First-principles data

compound, symmetry, case, theory, result
Fe3As(111) slab, "Pm-3m, #221", 4.1 Å slab, DFT (LDA), surface energy 1.58 J/m²
Y3Cu2(100) slab, "Cmmm, #65", 8.9 Å slab, MS0, electronic DOS in a window of about ±0.2 eV centered on the Fermi energy 1.131 states/eV per atom